## gaseous AlH3(PMe3), name: trihydrido(trimethylphosphine)aluminium
G0W0@ωB97X-D3(BJ)//ωB97X-D3(BJ) results
remark: not checked against measurements
IE of occupied level 8, numbered from the top with degenerate levels merged: 16.2 eV
IE of occupied level 9, numbered from the top with degenerate levels merged: 18.8 eV
IE of occupied level 10, numbered from the top with degenerate levels merged: 23.4 eV
IE of occupied level 11, numbered from the top with degenerate levels merged: 25.2 eV

## gaseous AlMe3(OMe2), name: (dimethyl ether)trimethylaluminium
G0W0@ωB97X-D3(BJ)//ωB97X-D3(BJ) results
remark: not checked against measurements
IE of occupied level 8, numbered from the top with degenerate levels merged: 15.4 eV
IE of occupied level 9, numbered from the top with degenerate levels merged: 17.6 eV
IE of occupied level 10, numbered from the top with degenerate levels merged: 17.6 eV
IE of occupied level 11, numbered from the top with degenerate levels merged: 18.0 eV
IE of occupied level 12, numbered from the top with degenerate levels merged: 21.1 eV
IE of occupied level 13, numbered from the top with degenerate levels merged: 22.6 eV

## gaseous GaMe3(SMe2), name: (dimethyl sulfide)trimethylgallium
G0W0@ωB97X-D3(BJ)//ωB97X-D3(BJ) results
remark: not checked against measurements
IE of occupied level 8, numbered from the top with degenerate levels merged: 15.4 eV
IE of occupied level 9, numbered from the top with degenerate levels merged: 16.1 eV
IE of occupied level 10, numbered from the top with degenerate levels merged: 20.4 eV
IE of occupied level 11, numbered from the top with degenerate levels merged: 21.0 eV
IE of occupied level 12, numbered from the top with degenerate levels merged: 21.5 eV
IE of occupied level 13, numbered from the top with degenerate levels merged: 23.6 eV

## gaseous GaMe2(O2CH), name: (formato)dimethylgallium
G0W0@ωB97X-D3(BJ)//ωB97X-D3(BJ) results
remark: not checked against measurements
IE of occupied level 8, numbered from the top with degenerate levels merged: 17.2 eV
IE of occupied level 9, numbered from the top with degenerate levels merged: 20.6 eV
IE of occupied level 10, numbered from the top with degenerate levels merged: 22.0 eV
IE of occupied level 11, numbered from the top with degenerate levels merged: 22.3 eV
IE of occupied level 12, numbered from the top with degenerate levels merged: 26.0 eV
IE of occupied level 13, numbered from the top with degenerate levels merged: 30.8 eV

## gaseous ZnCl(OCH2CF3), name: chloro(2,2,2-trifluoroethoxo)zinc
G0W0@ωB97X-D3(BJ)//ωB97X-D3(BJ) results
remark: not checked against measurements
IE of occupied level 8, numbered from the top with degenerate levels merged: 15.7 eV
IE of occupied level 9, numbered from the top with degenerate levels merged: 16.3 eV
IE of occupied level 10, numbered from the top with degenerate levels merged: 16.7 eV
IE of occupied level 11, numbered from the top with degenerate levels merged: 17.4 eV
IE of occupied level 12, numbered from the top with degenerate levels merged: 18.3 eV
IE of occupied level 13, numbered from the top with degenerate levels merged: 18.6 eV

## gaseous Ga(SiCl3)Cl2, name: dichloro(trichlorosilyl)gallium
G0W0@ωB97X-D3(BJ)//ωB97X-D3(BJ) results
remark: not checked against measurements
IE of occupied level 8, numbered from the top with degenerate levels merged: 15.9 eV
IE of occupied level 9, numbered from the top with degenerate levels merged: 18.3 eV
IE of occupied level 10, numbered from the top with degenerate levels merged: 24.7 eV
IE of occupied level 11, numbered from the top with degenerate levels merged: 25.3 eV
IE of occupied level 12, numbered from the top with degenerate levels merged: 25.8 eV
IE of occupied level 13, numbered from the top with degenerate levels merged: 25.9 eV

## gaseous AlH(OH)2, name: hydridodihydroxoaluminium
G0W0@ωB97X-D3(BJ)//ωB97X-D3(BJ) results
remark: not checked against measurements
IE of occupied level 8, numbered from the top with degenerate levels merged: 30.8 eV

## gaseous Mg(NH2)(OiPr), name: amido(isopropoxo)magnesium
G0W0@ωB97X-D3(BJ)//ωB97X-D3(BJ) results
remark: not checked against measurements
IE of occupied level 8, numbered from the top with degenerate levels merged: 15.1 eV
IE of occupied level 9, numbered from the top with degenerate levels merged: 15.4 eV
IE of occupied level 10, numbered from the top with degenerate levels merged: 15.8 eV
IE of occupied level 11, numbered from the top with degenerate levels merged: 18.9 eV
IE of occupied level 12, numbered from the top with degenerate levels merged: 22.1 eV
IE of occupied level 13, numbered from the top with degenerate levels merged: 23.9 eV

## gaseous Mg(NH2)(OtBu), name: amido(tert-butoxo)magnesium
G0W0@ωB97X-D3(BJ)//ωB97X-D3(BJ) results
remark: not checked against measurements
IE of occupied level 8, numbered from the top with degenerate levels merged: 15.1 eV
IE of occupied level 9, numbered from the top with degenerate levels merged: 15.4 eV
IE of occupied level 10, numbered from the top with degenerate levels merged: 15.5 eV
IE of occupied level 11, numbered from the top with degenerate levels merged: 18.0 eV
IE of occupied level 12, numbered from the top with degenerate levels merged: 22.1 eV
IE of occupied level 13, numbered from the top with degenerate levels merged: 24.3 eV

## gaseous AlMe2I, name: iododimethylaluminium
G0W0@ωB97X-D3(BJ)//ωB97X-D3(BJ) results
remark: not checked against measurements
IE of occupied level 8, numbered from the top with degenerate levels merged: 20.9 eV
IE of occupied level 9, numbered from the top with degenerate levels merged: 22.2 eV
IE of occupied level 10, numbered from the top with degenerate levels merged: 22.2 eV

## gaseous ZnMe(nPr), name: methyl(propyl)zinc
G0W0@ωB97X-D3(BJ)//ωB97X-D3(BJ) results
remark: not checked against measurements
IE of occupied level 8, numbered from the top with degenerate levels merged: 14.9 eV
IE of occupied level 9, numbered from the top with degenerate levels merged: 15.4 eV
IE of occupied level 10, numbered from the top with degenerate levels merged: 16.4 eV
IE of occupied level 11, numbered from the top with degenerate levels merged: 16.6 eV
IE of occupied level 12, numbered from the top with degenerate levels merged: 19.1 eV
IE of occupied level 13, numbered from the top with degenerate levels merged: 21.5 eV

## gaseous AlMe2(NC4H8), name: dimethyl(pyrrolidino)aluminium
G0W0@ωB97X-D3(BJ)//ωB97X-D3(BJ) results
remark: not checked against measurements
IE of occupied level 8, numbered from the top with degenerate levels merged: 13.6 eV
IE of occupied level 9, numbered from the top with degenerate levels merged: 13.8 eV
IE of occupied level 10, numbered from the top with degenerate levels merged: 14.0 eV
IE of occupied level 11, numbered from the top with degenerate levels merged: 14.8 eV
IE of occupied level 12, numbered from the top with degenerate levels merged: 16.0 eV
IE of occupied level 13, numbered from the top with degenerate levels merged: 16.6 eV

## gaseous TeCl(NH2), name: amidochlorotellurium
G0W0@ωB97X-D3(BJ)//ωB97X-D3(BJ) results
remark: not checked against measurements
IE of occupied level 8, numbered from the top with degenerate levels merged: 19.8 eV
IE of occupied level 9, numbered from the top with degenerate levels merged: 24.9 eV
IE of occupied level 10, numbered from the top with degenerate levels merged: 27.4 eV

## gaseous GaH2(NiPr2), name: (diisopropylamido)dihydridogallium
G0W0@ωB97X-D3(BJ)//ωB97X-D3(BJ) results
remark: not checked against measurements
IE of occupied level 8, numbered from the top with degenerate levels merged: 13.6 eV
IE of occupied level 9, numbered from the top with degenerate levels merged: 14.2 eV
IE of occupied level 10, numbered from the top with degenerate levels merged: 14.8 eV
IE of occupied level 11, numbered from the top with degenerate levels merged: 14.9 eV
IE of occupied level 12, numbered from the top with degenerate levels merged: 15.6 eV
IE of occupied level 13, numbered from the top with degenerate levels merged: 16.6 eV